Computed values

With PET-OMAD-S (machine-learned potential), we obtain for HfSnSiO$_6$ (P2, #3) (+1% uniaxial strain along [010]) a volume of 20 Å³/atom.